Computed values

- ilmenite-type magnesium metastannate, bands: hse06, direction: fastest, kelvin: 300, field: 100, length: 50, screening: 0.0892: ensemble Monte Carlo (on r2SCAN's valleys corrected by HSE06, with an input set by hand) (remark: with an input chosen by hand) maximum drift velocity of electrons 2.244 10⁷ cm/s, field at which electrons reach 90% of their maximum velocity 200 kV/cm, drift velocity of electrons at 100 kV/cm 1.53 10⁷ cm/s, mean energy of electrons at 100 kV/cm 0.073 eV, mean velocity of electrons over their first 50 nm at 100 kV/cm 1.42 10⁷ cm/s, electron mobility along the field by Monte Carlo 520 cm²/(V s)
- tin disulfide in R-3m, #166: ensemble Monte Carlo (on r2SCAN's valleys corrected by HSE06) maximum drift velocity of electrons 0.859 10⁷ cm/s, field at which electrons reach 90% of their maximum velocity 270 kV/cm, electron mobility along the field by Monte Carlo 51 cm²/(V s), mean energy of electrons at 100 kV/cm 0.047 eV, mean velocity of electrons over their first 50 nm at 100 kV/cm 0.41 10⁷ cm/s, drift velocity of electrons at 100 kV/cm 0.42 10⁷ cm/s
- YAlSe3 in R3m, #160, bands: hse06, direction: fastest, kelvin: 300, field: 100, length: 50: ensemble Monte Carlo (on r2SCAN's valleys corrected by HSE06) maximum drift velocity of electrons 1.39 10⁷ cm/s, field at which electrons reach 90% of their maximum velocity 50 kV/cm, fall of the electrons' velocity between the field of its maximum and twice that field 9 %, drift velocity of electrons at 100 kV/cm 1.35 10⁷ cm/s, mean energy of electrons at 100 kV/cm 0.280 eV, mean velocity of electrons over their first 50 nm at 100 kV/cm 1.76 10⁷ cm/s
- CaGa2P2 in P6_3/mmc, #194, bands: hse06, direction: fastest, kelvin: 300, field: 100, length: 50, alpha: 0: ensemble Monte Carlo (on r2SCAN's valleys corrected by HSE06, with an input set by hand) (remark: with an input chosen by hand, still rising where the simulation ends) maximum drift velocity of electrons 1.43 10⁷ cm/s